{"compound": "bare Ru(0001)", "system": "reaction Ru(tmm)(CO)3 → Ru(tmm)(CO)2* + CO* (Ru(tmm)(CO)3 = tricarbonyl(trimethylenemethane)ruthenium) at a full inhibitor layer of phenol (bound by phenol → C6H5O* + ½ H2; 2.5 per nm²), less one molecule per cell,, 1.57 nm² cell", "method": "r²SCAN+rVV10", "Bader charge of the reacting C atom at the transition state [e]": 0.47}
{"compound": "bare TiN(100) surface", "system": "reaction C4H10N* → C4H9N + H* at a full inhibitor layer of butylamine (bound by BuNH2 → C4H10N* + ½ H2; 5.6 per nm²), 1.78 nm² supercell", "method": "r²SCAN+rVV10", "Bader charge of the reacting C atom at the transition state [e]": 0.68, "Bader charge of the reacting N atom at the transition state [e]": -1.31, "Bader charge of the reacting H atom at the transition state [e]": -0.44}